Calculated properties

SCAN+rVV10 predicts that GeSi6C [Amm2] has a DOS within ~0.4 eV of EF of 0.091 states/eV per atom.
HSE06 predicts that the Ni2Co7Ir (100) surface [C2/m] (12.5 Å slab) (remark: doubtful: it includes the strain energy of another functional's geometry) has a surface formation energy of 2.1 J/m2.
PBEsol predicts that an Ir substitutional on Al (11-fold site) in Al3Pt2 [P-3m1] (1 of 27 replaced) has a DOS within ~0.4 eV of EF of 0.259 states/eV per atom.
r2SCAN predicts that a neutral Al vacancy (4-fold site) in Ga3AlN2P2 [P1] (32-atom cell) has a maximum host-atom displacement Δr_max of 1.042 Å.
EV93 gives Cs5F4Cl [C2/m] an electron effective mass m* of 0.46 m₀.
r2SCAN gives a neutral Ba vacancy defect (4-fold site) in IrBa8O2 [P-1] (relative to the pure elements, supercell of 33 atoms) an energy of formation of 1.1 eV.
r2SCAN predicts that Ga substituting for As in La2Ir4AsP3 [P-4m2] (1 in 4) has a DOS within ~0.4 eV of EF of 0.454 states/eV per atom.
r²SCAN+rVV10 predicts that Se on a lattice site in rhombohedral graphite (C) (1 of 50 replaced) (remark: doubtful: a reported test of magnetic order or of stability may not show what is said of it) has an average bond length at the dopant site (3 nearest neighbors) of 1.838 Å.
PBEsol predicts that a neutral O vacancy defect (4-fold site) in MoCu2O5 [C2/m] (32-atom host supercell) (remark: doubtful: the moment doesn't fit the electron count, so bands are partly filled on this k-mesh) has a DOS within ~0.4 eV of EF of 0.337 states/eV per atom, a spin polarisation near the Fermi level of -21.66 %, a net μ_spin per cell of 2.125 μB and a max. atomic spin moment ms of 0.506 μB.
mBEEF gives a neutral Hf vacancy defect (site 4 of 4) in NbHf4C2N3 [Cm] (30-atom host supercell) a DOS within ~0.4 eV of EF of 0.232 states/eV per atom.
WC predicts that PtAg2 [P2/m] has a DOS within ~0.4 eV of EF of 0.421 states/eV per atom.
r2SCAN predicts that Ca2SrTe3 [Immm] (remark: doubtful) has an electron effective mass m* of 0.36 m₀.
HSE06 predicts that a Ge substitutional on In in damiaoite (In2Pt) (1 of 16 replaced) has a DOS within ~0.4 eV of EF of 0.364 states/eV per atom.
HSE06 predicts that a neutral Ir vacancy in IrCuIn4 [P4/mmm] (24-atom cell, from the pure elements) (remark: doubtful: it includes the strain energy of another functional's geometry) has an energy of formation of 1.2 eV.
PBEsol+DMFT gives the Ni2LaSbN (100) surface [Cmcm] (3.8 Å slab) a largest screened d-shell local moment in the paramagnetic phase of 0.125 μB, a largest instantaneous d-shell magnetic moment of 1.046 μB and a quasiparticle mass enhancement of 1.410.
HSE06 predicts that a neutral P vacancy defect (site 1 of 2) in ordered InP0.5Sb0.5 [P-3m1] (36-atom host supercell) has a DOS within ~0.4 eV of EF of 0.345 states/eV per atom.
r2SCAN gives a Pb substitutional on As in Zr4C2SbAs [P-6m2] (1 of 4 replaced) an a-axis length of 3.452 Å, a length of lattice vector c of 13.57 Å, an average bond length at the dopant site (6 nearest neighbors) of 2.919 Å and a per-atom volume change ΔV/V0 of 1.435 %.
r2SCAN predicts that a neutral Mn vacancy defect in Rh6MnNb [P4/mmm] (32-atom host supercell) has an average outward displacement of the defect's nearest neighbors of -0.028 Å and a maximum host-atom displacement Δr_max of 0.037 Å.
vdW-DF3-opt2 predicts that a neutral Se vacancy defect in ordered PbSe0.5Te0.5 [I41/amd] (relative to the pure elements, supercell of 32 atoms) (remark: doubtful) has an energy of formation of 2.4 eV.
HSE03 predicts that the In2O3 (11-20) surface [R-3] (11.1 Å slab) has an ionization potential (IP) of 7.5 eV. As measured, In2O3 (Ia-3) has an ionisation energy of 8.15 eV.
r2SCAN gives CdZn3Y2Mg [Cm] a bulk elastic modulus of 66 GPa.
PET-OMat-S (machine-learned potential) gives SnBa3Cl2 [Immm] (remark: without LO-TO splitting) a top zone-centre optical mode of 120 cm⁻¹.
r²SCAN+D3(BJ) predicts that an As substitutional on S (site 2 of 10) in VZr2Hf2S10 [P3m1] (1 of 30 replaced) has a substitution energy of 3.1 eV.
PBEsol+D3(BJ) predicts that an Y substitutional on U in U3As4 [I-43d] (1 of 12 replaced) (remark: doubtful: it includes the strain energy of another functional's geometry) has a substitution energy of -1.7 eV.
MACE-MPA-0 (machine-learned potential) gives HgCu2GeS2Se2 [P1] a cell volume per atom of 22 Å³/atom.
r2SCAN gives Al5NiPt2Ru2 [P4/mmm] (remark: doubtful) a DOS within ~0.2 eV of EF of 0.368 states/eV per atom.
r²SCAN+rVV10 predicts that a Ge substitutional on Ni in NiZr3O [Cmcm] (1 of 6 replaced) has a substitution energy of -0.6 eV.
HSEsol gives a two-dimensional (2D) nanosheet of Nb2FeS6 (remark: doubtful: this k-mesh is coarse for a metal) an electron work function of 5.8 eV.
r2SCAN predicts that a neutral Tl vacancy defect in TaTl3S3Se [R3m] (relative to the pure elements, supercell of 32 atoms) has an energy of formation of 2.1 eV.
r2SCAN predicts that a neutral Co vacancy defect in CoLuH3 [Cmcm] (relative to the pure elements, supercell of 30 atoms) has an energy of formation of 0.7 eV.
r2SCAN predicts that CsRb3Sn4Bi4 [Cm] has a mean separation ⟨d⟩ between cesium and its 16 closest neighbors of 4.358 Å and a mean separation ⟨d⟩ between rubidium and its 16 closest neighbors of 4.324 Å.
optB88-vdW gives the Ga7Cu2Sr3 (100) surface [C2/m] (13.7 Å slab) (remark: doubtful) a DOS within ~0.2 eV of EF of 0.386 states/eV per atom.